First-principles data

3C-SiC in F-43m, no. 216, Ru incorporated on the Si sublattice / r2SCAN meta-GGA (remark: the spin is unsure) / unpaired electrons (charge +2) 2 / unpaired electrons (charge +1) 1 / unpaired electrons (charge 0) 0.0 / local moment on the Ru atom (charge +2, in its PAW sphere) 1.20 μB / local moment on the Ru atom (charge +1, in its PAW sphere) 0.69 μB
HfZrO4 in P21, interstitial Na, an ordered alloy / r2SCAN meta-GGA (remark: a lower state may be missing) / unpaired electrons (charge +1) 0.0 / unpaired electrons (charge 0) 1
2H-WSe2, Bi incorporated on the W sublattice / r2SCAN+rVV10 (remark: the spin is unsure) / unpaired electrons (charge -2) 1 / local moment on the Bi atom (charge -2, in its PAW sphere) 0.01 μB
ZnInGaO4 in R3m, no. 160, Na incorporated on the In sublattice / r2SCAN meta-GGA / unpaired electrons (charge 0) 0.0 / unpaired electrons (charge -1) 1 / unpaired electrons (charge -2) 0.0
MgAl2O4 spinel, Co incorporated on the Mg sublattice / r2SCAN meta-GGA / unpaired electrons (charge +2) 5 / unpaired electrons (charge +1) 4 / unpaired electrons (charge 0) 3 / unpaired electrons (charge -1) 2 / local moment on the Co atom (charge +2, in its PAW sphere) 3.20 μB / local moment on the Co atom (charge +1, in its PAW sphere) 3.02 μB